{"compound": "hexagonal La2O3", "space_group": "P-3m1", "system": "Si on La's site next to Zr on La's site, charge +1, spin 1/2, about Cs symmetry", "method": "hybrid DFT (HSE06)", "remark": "this charge is never the stable one", "net spin on all the La atoms [electrons]": 0.14, "net spin on all the O atoms [electrons]": 0.33, "net spin on all the Si atoms [electrons]": 0.01, "net spin on all the Zr atoms [electrons]": 0.53}